First-principles data

ωB97M-V//ωB97X-D3(BJ) gives the gas-phase dissociative electron attachment e⁻ + Fe(CO)3(CNMe) → Fe(CO)3 + CNMe⁻ (as loosely held pieces) (CNMe: methyl isocyanide) (remark: not checked against measurements; a ground state's spin is unsure) a thermochemical threshold energy at 0 K of 1.76 eV.